Calculated properties

Formula & Space group & System & Theory & Remark & Initial-state W 4f binding-energy shift from the perfect crystal (mean over 2 atoms 1.7 Å from the defect's centre) [eV] & Initial-state W 4f binding-energy shift from the perfect crystal (one atom 1.8 Å from the defect's centre) [eV] & Initial-state S 2p binding-energy shift from the perfect crystal (mean over 4 atoms 3.4 Å from the defect's centre) [eV] & Initial-state S 2p binding-energy shift from the perfect crystal (mean over 4 atoms 3.5 Å from the defect's centre, the 3rd highest in value of 3 sorts there) [eV] & Initial-state S 2p binding-energy shift from the perfect crystal (mean over 2 atoms 3.5 Å from the defect's centre, the 2nd highest in value of 3 sorts there) [eV] & Initial-state S 2p binding-energy shift from the perfect crystal (mean over 2 atoms 3.5 Å from the defect's centre, the highest in value of 3 sorts there) [eV] \\
\hline
2H-WS2 & P63/mmc & Cl on S's site next to a vacancy of S, 2H polytype, at the measured lattice, charge -1 & DFT-r2SCAN & such values missed their lab check, which had only other elements & -0.64 & -0.95 & -0.56 & -0.46 & -0.39 & -0.33 \\